According to DFT-r2SCAN, Li7BaZn in P4/mmm has a maximum phonon frequency ω_max at the Gamma point (no NAC) of 361 cm-1 and a lowest optical phonon frequency of -16 cm-1.

According to G₀W₀@r2SCAN, Rb2Ge2Si2O7 in P-3m1 has a theoretical direct–fundamental quasiparticle gap difference (G₀W₀, electron–hole interaction neglected) of 0.26 eV.